{"compound": "H/Si(100)-(2×1) at 1 ML coverage (one H on each dimerized Si)", "system": "band of the Si-H stretch of SiH bonded to three Si (3 modes per cell) at the reacting site before the step Si-H* + Si(nPr)Cl3 → Si-Si(nPr)Cl2* + HCl, cell area 1.2 nm²", "method": "DFT (PBEsol)", "intensity-weighted mean harmonic frequency [cm⁻¹]": 2097}
{"compound": "O vacancy holding one H in amorphous In-Zn oxide (In:Zn = 1:5)", "system": "net charge -1, H bridging three Zn atoms at 1.61, 1.68 and 2.13 Å, minimum H–O separation 2.50 Å", "method": "DFT (r2SCAN)", "remark": "a learned potential made the glass; this method's wavenumbers just missed their lab check", "highest H vibrational frequency in the harmonic approximation [cm⁻¹]": 1854, "QTAIM charge of H [e]": -0.45}
{"compound": "adsorbed TiCl4 on bare W(110)", "system": "molecularly adsorbed at 0.88 per nm²", "method": "r2SCAN+rVV10", "remark": "at best metastable, as a reacted form is lower in r2SCAN+rVV10", "min. d(Ti–W), adsorbate Ti to surface W [Å]": 2.70, "min. d(Cl–W), adsorbate Cl to surface W [Å]": 2.50, "largest change in titanium-chlorine bond length on adsorption [Å]": 0.237}
{"compound": "interstitial H in a non-crystalline In-Ga-Zn mixed oxide (In:Ga:Zn = 1:3:6 by moles of metal)", "system": "simulation cell of 154 atoms, sample ID 4", "method": "HSE06 + transition-state theory with r2SCAN prefactors", "remark": "a learned potential made the glass; the activation energy is too high, to judge by measurements", "log D (base 10, D in cm²/s) for the +1 charge state at 100 °C": -14.9, "log D (base 10, D in cm²/s) for the +1 charge state at 200 °C": -12.0, "log D (base 10, D in cm²/s) for the +1 charge state at 300 °C": -10.2, "log D (base 10, D in cm²/s) for the +1 charge state at 400 °C": -8.9}
{"compound": "bare TiN(100)", "system": "ordered monolayer of the phosphonic acid C12H27O3P (R-PO(OH)2 → RPO3H* + ½ H2, R = dodecyl), 4.48 molecules per nm², 2 per cell", "method": "optB88-vdW on rev-vdW-DF2 geometries", "remark": "this kind of calculation missed its lab check; such changes were mostly too negative; noisy by about 0.05 eV", "work function shift ΔΦ on coating [eV]": 0.44}
{"compound": "dried amorphous SiO2, with strained, exposed Si and 1.4 free OH per nm²", "system": "surface Si atom (bonded to 4 O, and to O of the adsorbate; 1.5 Å below the adsorbate-free surface's top heavy atom) beside intact adsorbed EtCOOH, coverage 0.69 per nm²", "method": "r2SCAN ΔSCF on r2SCAN+rVV10 geometries", "remark": "its lab check passed, but had no case like this; one small patch, and a learned potential made the glass; the surface is metastable, as it has a lower form; at best metastable, as a reacted form is lower", "Si 2p3/2 core ionization energy (relative to the vacuum level of the surface with no adsorbate, calibrated using one experimental peak) [eV]": 109.61, "silicon 2p3/2 core-electron binding energy shift (ΔCEBE) from the same level in the substrate [eV]": 0.80, "Si 2p3/2 core-level shift excluding final-state screening, relative to the same line of the substrate [eV]": 1.00, "final-state term of ΔEB(Si 2p3/2) relative to the substrate peak [eV]": -0.20}
{"compound": "Σ17 (223) twin boundary in B20 CoSi", "method": "DFT (r2SCAN)", "remark": "r2SCAN probably overstates its magnetism; a lower structure may exist", "r_min(Co–Co) [Å]": 2.41, "minimum Co-Si distance [Å]": 2.16, "r_min(Si–Si) [Å]": 2.40}
{"compound": "bare Ru(0001)", "system": "reaction [C6H5N]H* + Ta(NtBu)(NMe2)3 → [C6H5N]Ta(NtBu)(NMe2)2* + HNMe2 (Ta(NtBu)(NMe2)3 = (tert-butylimido)tris(dimethylamido)tantalum) at a full inhibitor layer of aniline (bound by aniline → C6H6N* + ½ H2; 1.9 per nm²), 1.57 nm² cell, gas at 10 Pa", "method": "transition-state theory on r2SCAN+rVV10", "remark": "not checked against measurements; with estimated vibrations", "log10 of the pre-exponential factor for the reaction from the adsorbed state in s⁻¹ at 250 °C": 9.3, "log10 of the rate constant from the adsorbed state in s⁻¹ at 250 °C": 3.8}